r2SCAN+rVV10 predicts that Cl/ML-MoS2 at 8.6 Cl per nm² (A = 1.40 nm² per surface cell) (remark: a rebuilt layer, which a real surface needn't reach; from a provisional projection; its electronic state is in doubt) has a mean Cl-Mo ICOHP (added Cl bonded to 1 Mo, with at least one of those over 0.6 Å above it) of -5.03 eV and a mean Cl-Mo bond order ICOBI (added Cl bonded to 1 Mo, with at least one of those over 0.6 Å above it) of 0.99.